Task: estimate the r2SCAN molecular dynamics result for one impact of a neutral 15 eV Ar atom on bare amorphous Al$_2$O$_3$ (incident along the surface normal, impact point 0.1 Å from the centre of the widest gap among the topmost atoms, path 0.60 Å from O at 1.6 Å below the top and 1.78 Å from Al at 1.7 Å below the top, substrate at 0 K) (remark: not checked against measurements; one trajectory, not a mean; a learned potential made the glass).
Answer: number of original slab bonds still broken between the remaining atoms after relaxation 0.00 and number of bonds newly made in the slab between the atoms left, after relaxation 1

Task: estimate the r2SCAN molecular dynamics result for one impact of a neutral 50 eV Ar atom on α-quartz SiO$_2$(0001) with 9.7 geminal silanols per nm² after 6.3 OH per nm² were exchanged for F (incidence along the surface normal, lateral distance 0.42 Å to an F at the top and 1.70 Å to a H 0.1 Å below the top, slab temperature 0 K) (remark: not checked against measurements; a longer run might end differently; one trajectory, not a mean).
Answer: number of original slab bonds still broken between the remaining atoms after relaxation 0.00 and number of bonds newly made in the slab between the atoms left, after relaxation 0.00

Q: What does r2SCAN molecular dynamics give for one impact of a neutral 15 eV Ar atom on GaN(0001), with three Cl for every four top Ga atoms (incident along the normal, on a line that passes 1.42 Å from Cl 1.8 Å above the top and 0.16 Å from Ga 0.1 Å below the top, slab at 0 K) (remark: not checked against measurements; one trajectory, not a mean)?
A: The number of original slab bonds still broken between the remaining atoms after relaxation is 6 and the number of bonds newly made in the slab between the atoms left, after relaxation is 6.

Task: estimate the PBEsol molecular dynamics result for one impact of a neutral 35 eV Ar atom on bare amorphous InGaZnO$_4$ (incident along the surface normal, impact point 0.1 Å from the centre of the widest gap among the topmost atoms, path 1.13 Å from O at 1.8 Å below the top and 1.83 Å from Zn at 2.4 Å below the top, substrate at 0 K) (remark: not checked against measurements; one trajectory, not a mean; a learned potential made the glass).
Answer: number of original slab bonds still broken between the remaining atoms after relaxation 9 and number of bonds newly made in the slab between the atoms left, after relaxation 12